Formula, Case, Method, Remark, Result
bare Ru(0001), "reaction [C4H9S]* + AlMe2(OiPr) → Me* + [C4H9S]AlMe(OiPr)* (AlMe2(OiPr) = isopropoxodimethylaluminium) at a full inhibitor layer of butanethiol (bound by BuSH → C4H9S* + ½ H2; 5.7 per nm²), less one molecule per cell,, 1.57 nm² cell", r²SCAN+rVV10, not checked against measurements; the top may be a constrained point on the way into the layer, transition-state energy (relative to the separated reactants) -0.47 eV
organosilica glass (SiCOH) with Si:CH3 = 3:2 (model composition Si27C18O45H54), "reaction Si-CH3 + H2S → Si-SH + CH4 of one molecule with one Si-CH3 bond, at one 1.84 Å bond picked as typical, with the attacked Si bonded to 3 O and 1 C, and the leaving C to 3 H and 1 Si at angles of 111°, 111° and 111° to the bond", r²SCAN+rVV10, "barely checked against measurements; the glass is a bond-switching model; probably about 0.2 eV too low, to judge by coupled cluster on molecules", transition-state energy (relative to the free gas and the empty glass) 2.22 eV; activation barrier (from the molecule's lowest state beside the bond) 2.35 eV
amorphous HfO2 surface with an OH density of 6.7 nm⁻², "reaction [C4H9S]* + Hf(NMe2)4 → NMe2* + [C4H9S]Hf(NMe2)3 (Hf(NMe2)4 = tetrakis(dimethylamido)hafnium) at a full inhibitor layer of butanethiol (bound by BuSH + OH* → C4H9S* + H2O; 3.3 per nm²), less one molecule per cell,, 1.19 nm² cell", rev-vdW-DF2//r²SCAN+rVV10, "not checked against measurements; from a constrained structure, not a true saddle; one patch of a glass that a learned potential made; the products lie above the transition state; the top may be a constrained point on the way into the layer", transition-state energy (relative to the separated reactants) -0.17 eV
bare (111) face of copper, "reaction MoO2Cl2 → MoO2Cl* + Cl* at a full inhibitor layer of 3-hexyne (bound by hexyne → C6H9* + ½ H2; 2.7 per nm²), 1.48 nm² cell", rev-vdW-DF2//r²SCAN+rVV10, not checked against measurements, "transition-state energy (relative to the separated reactants) -0.79 eV; shift of the transition-state energy by the inhibitor (inhibited less uninhibited surface, each at its best site) -0.03 eV; reaction energy (from the separated reactants to the adsorbed products) -0.78 eV"
vitreous Zn2SiO4, "reaction Si-O + HF → Si-F + H-O of one molecule with one Si-O bond, mean over 2 typical bonds", r²SCAN on r²SCAN+rVV10 geometries, "barely checked against measurements; a learned potential made the glass; probably about 0.2 eV too low, to judge by coupled cluster on molecules; the search is unsure in glasses with a metal; many such bonds gave no path; the molecule may have easier ways to react; at some sites a higher saddle may lie on the way", transition-state energy (relative to the free gas and the empty glass) 1.21 eV
a-Si3N4 surface bearing 4.3 NH2 groups and 4.3 NH groups per nm², "reaction N-H* + MoCl5 → N-MoCl4* + HCl at a full inhibitor layer of CF3COOH (bound by CF3COOH + NH2* → C2O2F3* + NH3; 3.4 per nm²), 1.16 nm² cell", optB88-vdW//r²SCAN+rVV10, not checked against measurements; its edge-sharing tetrahedra may be unusually reactive; one patch of a glass that a learned potential made; the slab has a lower form, "transition-state energy (relative to the separated reactants) 1.29 eV; activation barrier (from the adsorbed state) 2.12 eV; shift of the transition-state energy by the inhibitor (inhibited less uninhibited surface, each at its best site) 2.31 eV; reaction energy (from the separated reactants to the adsorbed products) -0.47 eV; reaction energy (from the separated reactants to the separated products) -0.22 eV"
hydrogenated amorphous silicon nitride (SiN:H) with 20% H (modelled as Si44N62H26), "reaction Si-H + H2S → Si-SH + H2 of one molecule with one Si-H bond, at one 1.48 Å bond picked as typical, with the attacked Si bonded to 2 H and 2 N, and the leaving H to 1 Si", PBE0-D3(BJ) on r²SCAN+rVV10 geometries, "barely checked against measurements; the glass is a bond-switching model; other bonds change too; probably about 0.2 eV too low, to judge by coupled cluster on molecules", transition-state energy (relative to the free gas and the empty glass) 1.73 eV
amorphous Al2O3 surface with an OH density of 7.2 nm⁻², "reaction O-[C3H9Si]* + Mo(NtBu)2(NMe2)2 → O-Mo(NtBu)2(NMe2)* + [C3H9Si]NMe2 (Mo(NtBu)2(NMe2)2 = bis(tert-butylimido)bis(dimethylamido)molybdenum) at a full inhibitor layer of (dimethylamino)trimethylsilane (bound by SiMe3(NMe2) + H* → SiC3H9* + C2H7N; 2.7 per nm²), 1.11 nm² cell", ωB97M-V//r²SCAN+rVV10, not checked against measurements; one patch of a glass that a learned potential made; the slab has a lower form, transition-state energy (relative to the separated reactants) 1.06 eV; reaction energy (from the separated reactants to the adsorbed products) 0.09 eV; reaction energy (from the separated reactants to the separated products) 0.71 eV
methylated a-SiO2 (SiOCH model) with 2.8 Si-CH3 and 1.4 OH per nm², "reaction [CH3O3S]* + Ru(EtCp)2 → EtCp* + [CH3O3S]Ru(EtCp) (Ru(EtCp)2 = bis(ethylcyclopentadienyl)ruthenium) at a full inhibitor layer of methanesulfonic acid (bound by MeSO3H + OH* → CH3SO3* + H2O; 0.7 per nm²), 1.45 nm² cell", r²SCAN+rVV10, "not checked against measurements; a higher saddle may lie on the way; from a constrained structure, not a true saddle; one patch of a glass that a learned potential made; the slab may have a lower form", transition-state energy (relative to the separated reactants) 3.36 eV; activation barrier (from the adsorbed state) 4.02 eV
bare (110) face of molybdenum, "reaction [C4H9S]* + Ru(tmm)(CO)3 → [C4H9S]Ru(tmm)(CO)2* + CO (Ru(tmm)(CO)3 = tricarbonyl(trimethylenemethane)ruthenium) at a full inhibitor layer of butanethiol (bound by BuSH → C4H9S* + ½ H2; 5.9 per nm²), 1.54 nm² cell", rev-vdW-DF2//r²SCAN+rVV10, "not checked against measurements; from a constrained structure, not a true saddle; other bonds change too", transition-state energy (relative to the separated reactants) 3.47 eV; activation barrier (from the adsorbed state) 3.77 eV
bare TiN(100), "reaction Mo(C6H6)2 → C12H11Mo* + H* (by C-H scission, on the surface's metal atoms) at a full inhibitor layer of aniline (bound by aniline → C6H6N* + ½ H2; 4.5 per nm²), less one molecule per cell,, 1.78 nm² cell", optB88-vdW//r²SCAN+rVV10, not checked against measurements; a structure isn't fully relaxed; other bonds change too, "transition-state energy (relative to the separated reactants) 0.18 eV; shift of the transition-state energy by the inhibitor (inhibited less uninhibited surface, each at its best site) -0.13 eV; reaction energy (from the separated reactants to the adsorbed products) 0.09 eV"
bare W(110), "reaction [C5H7O2]* + MoO2Cl2 → Cl* + [C5H7O2]MoO2Cl* at a full inhibitor layer of acetylacetone (enol) (bound by Hacac → C5H7O2* + ½ H2; 2.7 per nm²), 1.48 nm² cell", r²SCAN+rVV10, not checked against measurements; an unconfirmed saddle; the top may be a constrained point on the way into the layer, transition-state energy (relative to the separated reactants) 0.25 eV; activation barrier (from the adsorbed state) 0.89 eV